Calculated properties

With r2SCAN, we obtain for an In atom (with a share of the trapped electrons; neighbours O at 2.14, 2.15 and 2.20 Å; nearest metal Ga at 2.77 Å; 1.7 Å from the defect) at an O vacancy holding one H (charge -1; as H on metal; the missing O was bonded to 2 In and 1 Ga; nearest metals Ga at 1.6 Å, In at 1.7 Å, In at 2.4 Å, Zn at 3.3 Å and Zn at 3.7 Å) in amorphous mixed oxide of indium, gallium and zinc in the atomic proportions 5:1:6 (remark: such values missed their lab check, which had only other elements; a learned potential made the glass; it may ionize in a larger cell; metals trap two of the electrons, and in HSE06 such forms are almost never as stable as charge +1) a quadrupole coupling C_Q of ¹¹⁵In of 308 MHz and a field-gradient asymmetry η of 0.48.

With LAK on r2SCAN geometries, we obtain for an In atom (bonded to 6 O at 2.17 to 2.23 Å) in amorphous In-Zn oxide (In:Zn = 5:1) (defect-free, quenched sample 3) (remark: such values missed their lab check, which had only other elements; a learned potential made the glass) a quadrupole coupling C_Q of ¹¹⁵In of 88 MHz.

Calculations on an In atom (bonded to 5 O; 2.93 Å from the defect) at interstitial H (charge -1; as a hydroxyl; nearest metals Zn at 2.6 Å, In at 2.9 Å, In at 2.9 Å, Ga at 3.0 Å and In at 3.1 Å) in amorphous mixed oxide of indium, gallium and zinc in the atomic proportions 3:1:1 with HSE06 on r2SCAN geometries (remark: such values missed their lab check, which had only other elements; a learned potential made the glass; it may ionize in a larger cell; metals trap two of the electrons, and in HSE06 such forms are almost never as stable as charge +1) yield a quadrupole coupling C_Q of ¹¹⁵In of -155 MHz.

Calculations on an In atom (neighbours O at 2.05, 2.11, 2.13, 2.13 and 2.64 Å; nearest metal In at 3.21 Å; 2.4 Å from the defect) at an O vacancy (charge +2; the missing O was bonded to 2 In, 1 Ga and 1 Zn; nearest metals In at 2.4 Å, In at 2.5 Å, Ga at 2.6 Å, Zn at 2.9 Å and Zn at 3.0 Å) in amorphous In-Ga-Zn oxide (In:Ga:Zn = 3:2:1) with r2SCAN (remark: such values missed their lab check, which had only other elements; a learned potential made the glass) yield a quadrupole coupling C_Q of ¹¹⁵In of -257 MHz and a field-gradient asymmetry η of 0.41.